Computed values

- AuLi3 [#221]: HSE (remark: without LO-TO splitting) maximum zone-center phonon frequency (no LO-TO splitting) 408 cm⁻¹
- KRbLaYTe4 [#10], -1.6% biaxial strain in the (001) plane: GGA-PBEsol (remark: without LO-TO splitting) maximum zone-center phonon frequency (no LO-TO splitting) 169 cm⁻¹
- rutile VO2 [P42/mnm]: PET-OMat-S (machine-learned potential) (remark: doubtful: it relaxed to a cell whose proportions differ from the given one's by over 8%; without LO-TO splitting) maximum zone-center phonon frequency (no LO-TO splitting) 765 cm⁻¹; vs measured: VO2 (low-temperature phase, P21/c): highest zone-centre phonon 710 cm⁻¹ (infrared-active, E perpendicular to a_m, infrared spectroscopy)
- Mg2LaPtGa [#107]: PET-MAD-S 1.6 (machine-learned potential) (remark: without LO-TO splitting) maximum zone-center phonon frequency (no LO-TO splitting) 292 cm⁻¹
- Ta2Ti2GeSi [#99]: r²SCAN (remark: without LO-TO splitting) maximum zone-center phonon frequency (no LO-TO splitting) 418 cm⁻¹
- C2BrNO [#2]: SevenNet-l3i5+D3(BJ) (machine-learned potential) (remark: without LO-TO splitting) maximum zone-center phonon frequency (no LO-TO splitting) 2279 cm⁻¹
- MgIr3 [#44]: PET-OMat-S (machine-learned potential) (remark: without LO-TO splitting) maximum zone-center phonon frequency (no LO-TO splitting) 339 cm⁻¹
- Mg2Sb2O7 [#12]: HSE (remark: without LO-TO splitting) maximum zone-center phonon frequency (no LO-TO splitting) 957 cm⁻¹
- BaFeAsO6 [P312], on the lattice of BaRuAsO6: GGA-PBEsol (remark: without LO-TO splitting) maximum zone-center phonon frequency (no LO-TO splitting) 669 cm⁻¹
- TiSeTe [#156]: r2SCAN+rVV10 (remark: without LO-TO splitting) maximum zone-center phonon frequency (no LO-TO splitting) 307 cm⁻¹
- LiGeNO [#59]: GGA-PBEsol (remark: without LO-TO splitting) maximum zone-center phonon frequency (no LO-TO splitting) 737 cm⁻¹
- HfTi2 [P6/mmm], on the lattice of HfZr2: HISS (remark: without LO-TO splitting) maximum zone-center phonon frequency (no LO-TO splitting) 158 cm⁻¹